DFT results

We ran PBE0-D3(BJ)//ωB97X-D3(BJ) on ion-pair production in the gas phase (e + RhH(CO)3 → CO⁺ + RhH(CO)2⁻ + e) (remark: not checked against measurements) and found that its 0 K thermochemical threshold energy is 14.30 eV.

We ran r²SCAN-D4//ωB97X-D3(BJ) on the gas-phase dissociative electron attachment e⁻ + WPhF5 → WPhF4 + F⁻ (remark: not checked against measurements) and found that its 0 K thermochemical threshold energy is 1.16 eV.

When the gas-phase dissociative electron attachment e⁻ + AlBr3(OMe2) → AlBr2(OMe2) + Br⁻ is calculated with CCSD(T)//ωB97X-D3(BJ) (remark: not checked against measurements), the 0 K thermochemical threshold energy is 1.29 eV.

When the gas-phase dissociative ionization e⁻ + Mg(NMe2)(OH) → Mg(OH) + NMe2⁺ + 2 e⁻ is calculated with CCSD(T)//ωB97X-D3(BJ) (remark: not checked against measurements; a ground state's spin is unsure; the ion is taken intact, though it has a lower isomer), the 0 K thermochemical threshold energy is 11.88 eV.

When Br atom elimination from TaClBr4 upon gas-phase electron capture to leave the TaClBr3⁻ anion is calculated with B2GP-PLYP-D3(BJ)//ωB97X-D3(BJ) (remark: not checked against measurements), the 0 K thermochemical threshold energy is 1.14 eV.

When the gas-phase ion-pair formation e⁻ + MoO2ClBr → MoO2Br⁺ + Cl⁻ + e⁻ is calculated with ωB97M-V//ωB97X-D3(BJ) (remark: not checked against measurements), the 0 K thermochemical threshold energy is 9.83 eV.

We ran r²SCAN-D4//ωB97X-D3(BJ) on the EI fragmentation pathway WBr + e⁻ → W⁺ + Br + 2e⁻ (gas phase) (remark: not checked against measurements; includes a large, rough spin-orbit shift) and found that its 0 K thermochemical threshold energy is 11.56 eV.

We ran ωB97M-V//ωB97X-D3(BJ) on the gas-phase dissociative ionization e⁻ + SiF(OEt) → Si(OEt)⁺ + F + 2 e⁻ (remark: not checked against measurements) and found that its 0 K thermochemical threshold energy is 12.49 eV.

We ran B2GP-PLYP-D3(BJ)//ωB97X-D3(BJ) on the gas-phase dissociative electron attachment e⁻ + Ge(NH2)3 → Ge(NH2)2 + NH2⁻ (remark: not checked against measurements) and found that its 0 K thermochemical threshold energy is 0.79 eV.

We ran B2GP-PLYP-D3(BJ)//ωB97X-D3(BJ) on the gas-phase dissociative ionization e⁻ + Si(OMe)3 → Si(OMe)2 + OCH3⁺ (rearranged) + 2 e⁻ (remark: not checked against measurements) and found that its 0 K thermochemical threshold energy is 10.02 eV.

We ran PBE0-D3(BJ)//ωB97X-D3(BJ) on ion-pair production in the gas phase (e + InH(OH2) → In(OH2)⁺ + H⁻ + e) (remark: not checked against measurements) and found that its 0 K thermochemical threshold energy is 7.00 eV.

We ran r²SCAN-D4//ωB97X-D3(BJ) on the gas-phase dissociative ionization e⁻ + NEt3 → CH3CH2N(CH2)CH2CH3 + CH3⁺ + 2 e⁻ (parent molecule: triethylamine) and found that its 0 K thermochemical threshold energy is 13.16 eV.

When ion-pair production in the gas phase (e + PFBr2 → PFBr⁺ + Br⁻ + e) is calculated with r²SCAN-D4//ωB97X-D3(BJ) (remark: not checked against measurements), the 0 K thermochemical threshold energy is 8.17 eV.

We ran r²SCAN-D4//ωB97X-D3(BJ) on the gas-phase dissociative ionization e⁻ + InCl(OH)2 → InCl(OH) + OH⁺ + 2 e⁻ (remark: not checked against measurements) and found that its 0 K thermochemical threshold energy is 16.33 eV.

We ran CCSD(T)//ωB97X-D3(BJ) on electron-impact ion-pair formation of Al⁺ and H⁻ from gas-phase AlH (remark: not checked against measurements) and found that its 0 K thermochemical threshold energy is 8.30 eV.

When gas-phase dissociative attachment (e + Cu(OAc) → OAc + Cu⁻) is calculated with r²SCAN-D4//ωB97X-D3(BJ) (remark: not checked against measurements), the 0 K thermochemical threshold energy is 1.90 eV.